Computed values

Compound & Space group & Case & Functional & Remark & Result \\
\hline
IrRh₂Co₂Ni₃ & Fmmm, No. 69 & - & r²SCAN & - & mass per unit volume 11.74 g/cc; average distance from each atom to its closest neighbor 2.559 Å; lattice parameter a 7.028 Å; unit cell dimension b 7.442 Å; c 7.483 Å; mean interatomic distance between nickel and its 12 nearest neighbouring atoms 2.588 Å \\
L10 VIr & - & - & r2SCAN+SOC & - & density of states within about 0.4 eV of the Fermi energy 1.043 states/eV per atom \\
MgAuZn₂ & I4/mmm, No. 139 & - & r2SCAN+SOC & - & volume 16 A^3/atom \\
Rb₂K₂Mg₄BiSb₃ & I4mm, No. 107 & - & GGA-PBEsol & - & volume 33 A^3/atom \\
2H-niobium(IV) selenide & P6₃/mmc, No. 194 & phosphorus-for-selenium substitution, 1 in 16 & r2SCAN+D3(BJ) & doubtful: the cells may differ in a second way, such as a distortion that only some of them made, so their differences needn't come from the stated change & density of states within about 0.4 eV of the Fermi energy 0.536 states/eV per atom \\
Sc3Ga2N5 & - & (001) film, about 8 Å thick ({110} on the underlying cubic axes), with Sb for the outermost N & r²SCAN & - & workfunction 4.9 eV \\
Nb5Si3 & P63/mcm & As substituting for Si, 1 in 12 & rMS-RPBEl & doubtful: it includes the strain energy of another functional's geometry & energy of substitution -0.1 eV \\
Sr2TlSbO6 & R-3 & neutral O vacancy, 30-atom cell & TASK & - & theoretical largest energy gap near the Fermi level 0.951 eV; theoretical energy separation between the highest filled and lowest empty states 0.951 eV \\
GaNbO₄ (gallium orthoniobate) & Pnc2, No. 30 & (110) surface, 8.5 Å film & LAK & - & conduction band minimum below the vacuum level 4.8 eV \\
CdSiAs₂ (cadmium silicon diarsenide) & P4̄m2, No. 115 & indium-for-silicon substitution, 1 in 8 & r²SCAN & - & density of states within about 0.4 eV of the Fermi energy 0.250 states/eV per atom \\
trirutile-type MgBi₂O₆ & - & fluorine-for-oxygen substitution (site 1 of 2), 1 in 24 & r²SCAN & - & lattice parameter a 4.852 Å; c 9.862 Å; average bond length at the dopant site (3 nearest neighbors) 2.245 Å; relative change in volume per atom 1.401 % \\
Hf5NbFe4 & P4/mmm & (101) surface, 12.2 Å film & r²SCAN & doubtful: it includes the strain energy of another functional's geometry & surface energy γ 2.9 J/m2 \\